| Compound | Symmetry | System | Functional | Result |
|---|---|---|---|---|
| Pb2SeTe | Pmc21 | (010) surface, 15.0 Å film | DFT (PBEsol) | mean nearest-neighbour distance 2.954 Å; film thickness t from the outermost nuclear positions 14.22 Å; minimum nearest-neighbour distance 2.811 Å |
| Ge2SiC | P3m1 | (11-20) surface, 8.8 Å film | DFT (PBEsol) | mean nearest-neighbour distance 2.095 Å; film thickness t from the outermost nuclear positions 8.849 Å; minimum nearest-neighbour distance 1.751 Å |
| TiGeO4 | P-421m | (001) surface, 11.8 Å film | DFT (PBEsol) | mean nearest-neighbour distance 1.851 Å; film thickness t from the outermost nuclear positions 10.33 Å; minimum nearest-neighbour distance 1.817 Å |
| Cs₂SnBr₂I₄(110) slab | Imm2 | 13.7 Å thick layer | DFT (PBE) | mean nearest-neighbour distance 3.051 Å; film thickness t from the outermost nuclear positions 10.32 Å; minimum nearest-neighbour distance 2.659 Å |
| B11 ZrAg | P4/nmm | (110) surface, 7.3 Å film | DFT (r2SCAN) | mean nearest-neighbour distance 2.868 Å; film thickness t from the outermost nuclear positions 4.999 Å; minimum nearest-neighbour distance 2.825 Å |
| Hf2ZrS6 | C2/m | sheet, 1 layer | PBE+D3(BJ) | mean nearest-neighbour distance 2.546 Å; thickness between the outermost atoms 2.918 Å; a-axis lattice constant 3.629 Å; cell parameter along the b axis 18.85 Å |
| LaSeBr(010) slab | Pnma | 9.0 Å thick layer | DFT (PBE) | mean nearest-neighbour distance 2.924 Å; film thickness t from the outermost nuclear positions 9.596 Å; minimum nearest-neighbour distance 2.851 Å |
| GaAl₃As₄(112̄0) slab | R3m | 8.0 Å thick layer | DFT-LDA | mean nearest-neighbour distance 2.417 Å; film thickness t from the outermost nuclear positions 6.485 Å; minimum nearest-neighbour distance 2.402 Å |
| InAlN₂(110) slab | I4̄2d | 8.2 Å thick layer | DFT-LDA | mean nearest-neighbour distance 1.900 Å; film thickness t from the outermost nuclear positions 6.912 Å; minimum nearest-neighbour distance 1.786 Å |
| LiMoC₂(112̄0) slab | R3̄m | 7.7 Å thick layer | DFT (r2SCAN) | mean nearest-neighbour distance 1.943 Å; film thickness t from the outermost nuclear positions 6.776 Å; minimum nearest-neighbour distance 1.307 Å |
| Cd2SSe | P4/nmm | (100) surface, 4.0 Å film | DFT (r2SCAN) | mean nearest-neighbour distance 2.548 Å; film thickness t from the outermost nuclear positions 2.490 Å; minimum nearest-neighbour distance 2.495 Å |
| TiTaC₂(101̄0) slab | R3̄m | 5.4 Å thick layer | DFT (PBEsol) | mean nearest-neighbour distance 2.013 Å; film thickness t from the outermost nuclear positions 4.210 Å; minimum nearest-neighbour distance 2.001 Å |